Ca2CdSeO6 (R-3)
functional: HSE06
CBM effective mass: 0.43 m_e

La2OSeF2 (R-3m)
functional: r²SCAN+rVV10
CBM effective mass: 1.41 m_e

Ag2MgSiO4 (C2/m)
functional: PBEsol
CBM effective mass: 0.40 m_e

CuIrSiS4 (Imma)
functional: PBEsol
CBM effective mass: 0.41 m_e

InB3N4 (Cm)
functional: LDA
CBM effective mass: 0.37 m_e

MgAlInSe4 (Imma)
functional: optB86b-vdW
CBM effective mass: 0.34 m_e

ordered SrTe0.25Se0.75 (R-3m)
functional: r²SCAN+D3(BJ)
CBM effective mass: 0.38 m_e

AlGa3TeSe2S (Pm)
functional: rVV10
CBM effective mass: 0.15 m_e